[TM] intermetallic Mg4Sn3 (space group #71), under 2 GPa pressure: density of states within about 0.2 eV of the Fermi energy = 0.401 states/eV per atom
[SevenNet-0 (machine-learned potential)] InYCO (space group #166): formation enthalpy = -1.11 eV/atom
[HSE12s] NiAgCu2 (space group P2/m), +1% biaxial strain in the (100) plane: theoretical bandgap energy = 0.00 eV
[HISS] intermetallic Mn3Sn (space group #194), strained +1.2% in shear between [0001] and [1-100]: total magnetic moment per atom = 2.80 Bohr magnetons per atom